Computed values

Q: What does r2SCAN+rVV10 give for SiSe (Cmc2_1, #36)?
A: The exfoliation energy is 16.8 meV/Å², the exfoliation energy is 58 meV/atom, the layer ionisation energy is 4.98 eV and the layer electron affinity is 4.16 eV.

Q: What does r2SCAN+rVV10 give for Nb5Se2 (I4/mmm, #139)?
A: The exfoliation energy is 33.9 meV/Å², the exfoliation energy is 55 meV/atom, the layer states at Fermi level is 0.69 per eV per atom, the layer work function is 4.13 eV and the layer thickness between outermost nuclei is 8.96 Å.

Task: estimate the r2SCAN+rVV10 result for CaBiF6 (C2/m, #12).
Answer: exfoliation energy 18.4 meV/Å², exfoliation energy 70 meV/atom and layer ionisation energy 7.81 eV

Task: estimate the r2SCAN+U+rVV10 result for Cr3SeI6Br (P3m1).
Answer: exfoliation energy 15.7 meV/Å², exfoliation energy 74 meV/atom and layer step in vacuum level 0.16 eV

Task: estimate the r2SCAN+rVV10 result for BaSrAu (C2/m).
Answer: exfoliation energy 53.4 meV/Å², exfoliation energy 276 meV/atom, layer states at Fermi level 1.12 per eV per atom, layer work function 3.12 eV and layer thickness between outermost nuclei 3.76 Å

Q: What does r2SCAN+rVV10 give for MnAlTe4 (P2/m, #10)?
A: The exfoliation energy is 20.7 meV/Å², the exfoliation energy is 92 meV/atom, the exfoliation energy without relaxing the layer is 28.7 meV/Å², the layer states at Fermi level is 0.26 per eV per atom and the layer work function is 5.32 eV.

Q: What does r2SCAN+rVV10 give for V2O5 (P2_1/c, #14)?
A: The exfoliation energy is 22.9 meV/Å², the exfoliation energy is 87 meV/atom, the layer ionisation energy is 9.17 eV, the layer electron affinity is 6.38 eV and the layer thickness between outermost nuclei is 3.81 Å.

Q: What does r2SCAN+rVV10 give for RhBi2 (P-1)?
A: The exfoliation energy is 34.9 meV/Å², the exfoliation energy is 141 meV/atom, the layer states at Fermi level is 0.04 per eV per atom, the layer band overlap is 0.07 eV and the layer work function is 3.77 eV.

Q: What does r2SCAN+rVV10 give for CaSnI4 (P2/m, #10)?
A: The exfoliation energy is 11.0 meV/Å², the exfoliation energy is 64 meV/atom and the layer ionisation energy is 6.08 eV.

Task: estimate the r2SCAN+rVV10 result for TiS2 (P-3m1, #164).
Answer: exfoliation energy 21.1 meV/Å², exfoliation energy 71 meV/atom, layer ionisation energy 6.08 eV and layer electron affinity 5.79 eV

Q: What does r2SCAN+rVV10 give for C5H8CuO5 (P2_1/c, #14)?
A: The exfoliation energy is 13.2 meV/Å², the exfoliation energy is 14 meV/atom, the layer ionisation energy is 5.58 eV and the layer electron affinity is 3.73 eV.

Q: What does r2SCAN+U+rVV10 give for Mn3CrO8 (R-3m, #166)?
A: The exfoliation energy is 22.1 meV/Å², the exfoliation energy is 53 meV/atom, the layer ionisation energy is 8.17 eV and the layer electron affinity is 7.48 eV.

Q: What does r2SCAN+rVV10 give for LaSe2I2 (P-1, #2)?
A: The exfoliation energy is 11.2 meV/Å², the exfoliation energy is 67 meV/atom and the layer ionisation energy is 6.48 eV.

Task: estimate the r2SCAN+rVV10 result for Tl2CN2 (P-1, #2).
Answer: exfoliation energy 21.7 meV/Å², exfoliation energy 77 meV/atom, layer ionisation energy 4.79 eV and layer electron affinity 2.50 eV

Q: What does r2SCAN+rVV10 give for CaSb2F12 (C2, #5)?
A: The exfoliation energy is 13.7 meV/Å², the exfoliation energy is 20 meV/atom and the layer ionisation energy is 11.21 eV.

Q: What does r2SCAN+rVV10 give for CdC4N2H4Cl2 (C2/m)?
A: The exfoliation energy is 20.4 meV/Å², the exfoliation energy is 44 meV/atom, the layer ionisation energy is 6.55 eV and the layer electron affinity is 4.15 eV.

Task: estimate the r2SCAN+rVV10 result for SnTeSe (C2/m, #12).
Answer: exfoliation energy 17.7 meV/Å², exfoliation energy 81 meV/atom and layer ionisation energy 5.47 eV

Task: estimate the r2SCAN+rVV10 result for MnPSe3 (R-3, #148).
Answer: exfoliation energy 16.5 meV/Å², exfoliation energy 58 meV/atom, layer ionisation energy 5.79 eV and layer electron affinity 4.09 eV

Task: estimate the r2SCAN+rVV10 result for BN (P6_3/mmc, #194).
Answer: exfoliation energy 21.8 meV/Å², exfoliation energy 59 meV/atom, layer ionisation energy 6.04 eV and layer electron affinity 0.85 eV

Task: estimate the r2SCAN+rVV10 result for SnSe2 (R-3m, #166).
Answer: exfoliation energy 15.6 meV/Å², exfoliation energy 66 meV/atom and exfoliation energy from a better stacking 17.1 meV/Å²

Q: What does r2SCAN+rVV10 give for BaSrPdGa (R3m)?
A: The exfoliation energy is 34.2 meV/Å², the exfoliation energy is 148 meV/atom, the exfoliation energy from a better stacking is 34.7 meV/Å², the layer states at Fermi level is 0.77 per eV per atom and the layer work function is 2.75 eV.

Task: estimate the r2SCAN+rVV10 result for BaZn (R-3m, #166).
Answer: exfoliation energy 26.1 meV/Å², exfoliation energy 122 meV/atom, layer states at Fermi level 0.45 per eV per atom, layer work function 2.38 eV and layer thickness between outermost nuclei 4.13 Å

Task: estimate the r2SCAN+U+rVV10 result for Tl2CoBr2F2 (C2/m).
Answer: exfoliation energy 21.2 meV/Å², exfoliation energy 74 meV/atom and layer ionisation energy 5.97 eV

Task: estimate the r2SCAN+rVV10 result for KTcH2F8 (P-1, #2).
Answer: exfoliation energy 14.7 meV/Å², exfoliation energy 43 meV/atom, exfoliation energy without relaxing the layer 32.7 meV/Å² and layer ionisation energy 7.58 eV